{"formula": "TaTiIr10", "sg": "Pmmm, no. 47", "xc": "r2SCAN", "N(E) within ~0.4 eV of E_F [states/eV per atom]": 0.715}
{"formula": "niobium dioxide (NbO2)", "sg": "C2/m, no. 12", "xc": "LDA", "N(E) within ~0.4 eV of E_F [states/eV per atom]": 0.321, "ΔE relative to I41/a [meV atom⁻¹]": 66.37}
{"formula": "Ta3NbFe4Co4Ga4", "sg": "P-43m", "xc": "BEEF-vdW", "N(E) within ~0.4 eV of E_F [states/eV per atom]": 0.559, "spin polarisation of the electronic states near the Fermi level [%]": 64.60, "largest on-site spin moment [μ_B]": 0.598}
{"formula": "NpSn3", "sg": "P4/mmm, no. 123", "case": "+1.5% biaxial strain in the (100) plane, other dimensions held", "observed": "unstrained NpSn3 (AuCu3 type, Pm-3m): ordered moment = 0.29 μB (for Np, from Mössbauer effect, not neutrons)", "xc": "HSE06", "N(E) within ~0.4 eV of E_F [states/eV per atom]": 0.433, "largest on-site spin moment [μ_B]": 3.851}